According to scalar-relativistic r²SCAN, the isolated neutral Tc–Hg diatomic system (technetium projectile, mercury target at rest, energies in the laboratory system, classical scattering by the repulsive branch of the lowest state identified) (remark: not checked against measurements) has a cross-section for nuclear stopping at an energy of 149 eV of 359 eV Å², a cross-section for nuclear stopping at an energy of 446 eV of 692 eV Å², a cross-section for nuclear stopping at an energy of 1488 eV of 1350 eV Å² and a cross-section for nuclear stopping at an energy of 4464 eV of 2280 eV Å².
According to scalar-relativistic r²SCAN, the isolated neutral Ge–Se diatomic system (selenium projectile, germanium target at rest, energies in the laboratory system, classical scattering by the repulsive branch of the lowest state identified) (remark: not checked against measurements) has a cross-section for nuclear stopping at an energy of 209 eV of 405 eV Å², a cross-section for nuclear stopping at an energy of 626 eV of 760 eV Å², a cross-section for nuclear stopping at an energy of 2087 eV of 1430 eV Å² and a cross-section for nuclear stopping at an energy of 6262 eV of 2210 eV Å².
At the scalar-relativistic r²SCAN level, the isolated neutral V–Se diatomic system (vanadium projectile, selenium target at rest, energies in the laboratory system, classical scattering by the repulsive branch of the lowest state identified) (remark: not checked against measurements) shows a cross-section for nuclear stopping at an energy of 165 eV of 301 eV Å², a cross-section for nuclear stopping at an energy of 494 eV of 554 eV Å², a cross-section for nuclear stopping at an energy of 1645 eV of 932 eV Å² and a cross-section for nuclear stopping at an energy of 4935 eV of 1390 eV Å².
According to scalar-relativistic r²SCAN, an isolated pair of neutral O and Ag atoms (lowest electronic state found, classical scattering by the repulsive part of the potential, Ag striking O at rest, by laboratory energy) (remark: not checked against measurements) has a cross-section for nuclear stopping at an energy of 774 eV of 480 eV Å², a cross-section for nuclear stopping at an energy of 2323 eV of 858 eV Å², a cross-section for nuclear stopping at an energy of 7742 eV of 1460 eV Å² and a cross-section for nuclear stopping at an energy of 23227 eV of 2010 eV Å².
At the scalar-relativistic r²SCAN level, the isolated neutral Na–P diatomic system (sodium projectile, phosphorus target at rest, energies in the laboratory system, classical scattering by the repulsive branch of the lowest state identified) (remark: not checked against measurements) shows a cross-section for nuclear stopping at an energy of 174 eV of 204 eV Å², a cross-section for nuclear stopping at an energy of 523 eV of 343 eV Å², a cross-section for nuclear stopping at an energy of 1742 eV of 505 eV Å² and a cross-section for nuclear stopping at an energy of 5227 eV of 598 eV Å².
According to scalar-relativistic r²SCAN, the isolated neutral N–Ru diatomic system (nitrogen projectile, ruthenium target at rest, energies in the laboratory system, classical scattering by the repulsive branch of the lowest state identified) (remark: not checked against measurements) has a cross-section for nuclear stopping at an energy of 114 eV of 57.1 eV Å², a cross-section for nuclear stopping at an energy of 342 eV of 109 eV Å², a cross-section for nuclear stopping at an energy of 1139 eV of 183 eV Å² and a cross-section for nuclear stopping at an energy of 3416 eV of 245 eV Å².
At the scalar-relativistic r²SCAN level, the isolated neutral Cd–Hg diatomic system (mercury projectile, cadmium target at rest, energies in the laboratory system, classical scattering by the repulsive branch of the lowest state identified) (remark: not checked against measurements) shows a cross-section for nuclear stopping at an energy of 278 eV of 751 eV Å², a cross-section for nuclear stopping at an energy of 835 eV of 1460 eV Å², a cross-section for nuclear stopping at an energy of 2784 eV of 2790 eV Å² and a cross-section for nuclear stopping at an energy of 8353 eV of 4710 eV Å².
At the scalar-relativistic r²SCAN level, the isolated neutral S–Se diatomic system (selenium projectile, sulfur target at rest, energies in the laboratory system, classical scattering by the repulsive branch of the lowest state identified) (remark: not checked against measurements) shows a cross-section for nuclear stopping at an energy of 346 eV of 520 eV Å², a cross-section for nuclear stopping at an energy of 1039 eV of 907 eV Å², a cross-section for nuclear stopping at an energy of 3463 eV of 1500 eV Å² and a cross-section for nuclear stopping at an energy of 10390 eV of 2130 eV Å².